{"compound": "Si–Br bond rupture by F⁻(aq) in the post-halogen-etch silicon model cluster Si(SiH3)3–Br", "system": "with 2 extra explicit water molecules and 1 M etchant, via an associative route", "method": "PBE0-D3(BJ)/SMD//B3LYP-D4", "remark": "this method missed its lab check", "Gibbs energy of the reactant complex relative to the separated reactants (25 °C) [kJ/mol]": 32.8, "Gibbs energy of the intermediate relative to the separated reactants (adduct, 25 °C) [kJ/mol]": -37.4, "Gibbs energy of the product complex relative to the separated reactants (25 °C) [kJ/mol]": -47.5}
{"compound": "the aqueous cleavage of the Si-O bond of Si(OH)F2-OH by water (helped by H3PO4)", "system": "3 further explicit waters, etchant at 1 mol/L, associative path", "method": "ωB97M-V/C-PCM//B3LYP-D4", "remark": "this method missed its lab check; a structure keeps a stray imaginary mode", "Gibbs energy of the reactant complex relative to the separated reactants (25 °C) [kJ/mol]": 10.3, "Gibbs energy of the second intermediate relative to the separated reactants (adduct, 25 °C) [kJ/mol]": 45.2}